Computed values

Within PET-OMAD-S (machine-learned potential), Ti3Ga4 [#71] (+2% strain along [100], no Poisson relaxation) is found to have an E_strained − E_unstrained of 2.804 meV atom⁻¹ and a uniaxial stress (tension positive) of 2.853 GPa.
Ca3SiO [Imma] (+2% uniaxial strain along [100]) was studied in r²SCAN, where its E_strained − E_unstrained equals 3.050 meV atom⁻¹ and its uniaxial stress (tension positive) equals 2.433 GPa.
nickel trialuminide [#47] (biaxial ε∥ = +1.6%, (001) plane) was studied in EAM (force field), where its E_strained − E_unstrained equals 3.043 meV atom⁻¹ and its average in-plane stress (tensile positive) equals 2.249 GPa.
NbMo2CrN2 [#99] (biaxial ε∥ = +2%, (001) plane) was studied in PBEsol, where its E_strained − E_unstrained equals 13.82 meV atom⁻¹ and its average in-plane stress (tensile positive) equals 9.469 GPa.
MgFePd6 [#123] (biaxial ε∥ = +1%, (001) plane) was studied in EAM (force field), where its E_strained − E_unstrained equals 1.013 meV atom⁻¹ and its average in-plane stress (tensile positive) equals 1.029 GPa.
Within CHGNet 0.3.0 (machine-learned potential), Pt2CoRu5Al8 [#139] (biaxially strained by +2% in the (100) plane, cell otherwise fixed) is found to have an E_strained − E_unstrained of 12.96 meV atom⁻¹ and an average in-plane stress (tensile positive) of 7.232 GPa.
Ti8SnGeN4O2 [#44] (biaxial ε∥ = -2.4%, (001) plane) was studied in r²SCAN (remark: doubtful), where its E_strained − E_unstrained equals 17.09 meV atom⁻¹.
TiRh [P4/mmm] (-2% biaxial strain in the (001) plane) was studied in CHGNet 0.3.0 (machine-learned potential), where its E_strained − E_unstrained equals 2.665 meV atom⁻¹ and its average in-plane stress (tensile positive) equals -1.475 GPa.
Ba3In2As2P2 [#8] (biaxial ε∥ = +1.5%, (001) plane) was studied in PBEsol (remark: doubtful: it relaxed to a cell whose proportions differ from the given one's by over 8%), where its E_strained − E_unstrained equals 2.858 meV atom⁻¹ and its average in-plane stress (tensile positive) equals 1.059 GPa.
Within r²SCAN, InGaPSb [P2221] (+3% biaxial strain in the (001) plane) is found to have an E_strained − E_unstrained of 12.40 meV atom⁻¹ and an average in-plane stress (tensile positive) of 2.407 GPa.
Within rev-vdW-DF2, rhombohedral indium monoselenide (biaxial ε∥ = +2.4%, (10-10) plane) is found to have an E_strained − E_unstrained of 4.735 meV atom⁻¹ and an average in-plane stress (tensile positive) of 1.027 GPa.
Cd2InSbO6 [R3] (+1.5% uniaxial strain along [0001]) was studied in MACE-MPA-0 (machine-learned potential), where its E_strained − E_unstrained equals 1.152 meV atom⁻¹ and its uniaxial stress (tension positive) equals 1.903 GPa.
Within PET-OMat-S (machine-learned potential), Ca2MgPt4Ge3 [#115] (biaxial ε∥ = -3%, (110) plane) is found to have an E_strained − E_unstrained of 4.774 meV atom⁻¹ and an average in-plane stress (tensile positive) of -1.686 GPa.
Within PET-OMat-S (machine-learned potential), Ga5N2PAs2 [R3m] (-2.4% biaxial strain in the (0001) plane, other dimensions held) is found to have an E_strained − E_unstrained of 12.49 meV atom⁻¹ and an average in-plane stress (tensile positive) of -4.857 GPa.
La5CoSn [P4/mmm] (-3.6% biaxial strain in the (001) plane, other dimensions held) was studied in MACE-MPA-0 (machine-learned potential), where its E_strained − E_unstrained equals 26.57 meV atom⁻¹ and its average in-plane stress (tensile positive) equals -4.559 GPa.
Ti5In4Ga [#123] ([110] axis strained uniaxially by +1.5%) was studied in PET-OMat-S (machine-learned potential), where its E_strained − E_unstrained equals 1.285 meV atom⁻¹ and its uniaxial stress (tension positive) equals 1.482 GPa.
Within PET-OMAD-S (machine-learned potential), BaAl4 [#139] (biaxial ε∥ = -1.5%, (001) plane) is found to have an E_strained − E_unstrained of 2.902 meV atom⁻¹ and an average in-plane stress (tensile positive) of -1.386 GPa.
Within r²SCAN, yttrium heptatantalate [#188] (biaxial ε∥ = +0.5%, (0001) plane) is found to have an E_strained − E_unstrained of 0.885 meV atom⁻¹ and an average in-plane stress (tensile positive) of 2.266 GPa.
Fe6InSb [#123] (biaxial ε∥ = +2.4%, (001) plane) was studied in HSE06 (remark: doubtful), where its E_strained − E_unstrained equals 5.888 meV atom⁻¹ and its average in-plane stress (tensile positive) equals 2.301 GPa.
Pb6CdS7 [#139] (biaxial ε∥ = -0.5%, (001) plane) was studied in PBEsol, where its E_strained − E_unstrained equals 0.673 meV atom⁻¹ and its average in-plane stress (tensile positive) equals -0.776 GPa.
C6H6N4O2 [#2] (biaxial ε∥ = -3%, (001) plane) was studied in r2SCAN+D3(BJ), where its E_strained − E_unstrained equals 1.612 meV atom⁻¹ and its average in-plane stress (tensile positive) equals -0.988 GPa.
GeSiCSn [I212121] (+2% uniaxial strain along [010]) was studied in PET-MAD-S 1.6 (machine-learned potential), where its E_strained − E_unstrained equals 3.378 meV atom⁻¹ and its uniaxial stress (tension positive) equals 2.966 GPa.
alpha-lead dioxide (-2.4% strain along [100], no Poisson relaxation) was studied in LDA (remark: doubtful: it relaxed to a cell whose proportions differ from the given one's by over 8%), where its E_strained − E_unstrained equals 6.899 meV atom⁻¹ and its uniaxial stress (tension positive) equals -7.184 GPa.
Na2ScInCl6 [R3] (+1.5% uniaxial strain along [1-100]) was studied in PBEsol, where its E_strained − E_unstrained equals 0.234 meV atom⁻¹ and its uniaxial stress (tension positive) equals 0.241 GPa.
Within SevenNet-l3i5 (machine-learned potential), Na2Sc2As2O [#139] ([001] axis strained uniaxially by +1.2%) is found to have an E_strained − E_unstrained of 0.634 meV atom⁻¹ and a uniaxial stress (tension positive) of 0.821 GPa.
PdNi7Si8 [#8] (biaxially strained by +2% in the (010) plane, cell otherwise fixed) was studied in MACE-MPA-0 (machine-learned potential), where its E_strained − E_unstrained equals 10.57 meV atom⁻¹ and its average in-plane stress (tensile positive) equals 6.442 GPa.
AgF2H [#166] (biaxially strained by +2% in the (0001) plane, cell otherwise fixed) was studied in PBEsol, where its E_strained − E_unstrained equals 1.727 meV atom⁻¹ and its average in-plane stress (tensile positive) equals 1.598 GPa.
W2SSe2Te [#156] (biaxial ε∥ = +1.6%, (0001) plane) was studied in SevenNet-0+D3(BJ) (machine-learned potential), where its E_strained − E_unstrained equals 6.580 meV atom⁻¹ and its average in-plane stress (tensile positive) equals 3.149 GPa.
Within MACE-MPA-0 (machine-learned potential), ZrPd2NiSi4 [#6] (biaxial ε∥ = +1.5%, (100) plane) is found to have an E_strained − E_unstrained of 4.220 meV atom⁻¹ and an average in-plane stress (tensile positive) of 3.038 GPa.
Within PET-OMat-S (machine-learned potential), CrRu3 [Pm-3m] (+1.6% uniaxial strain along [001]) is found to have an E_strained − E_unstrained of 2.173 meV atom⁻¹ and a uniaxial stress (tension positive) of 3.386 GPa.
Mg3Zn3S4Se2 [#156] ([1-100] axis strained uniaxially by -2%) was studied in PET-MAD-S 1.6 (machine-learned potential), where its E_strained − E_unstrained equals 1.950 meV atom⁻¹ and its uniaxial stress (tension positive) equals -1.377 GPa.
carbon disulfide [#205] (biaxial ε∥ = +0.8%, (001) plane) was studied in r2SCAN+D3(BJ), where its E_strained − E_unstrained equals 0.047 meV atom⁻¹ and its average in-plane stress (tensile positive) equals 0.098 GPa.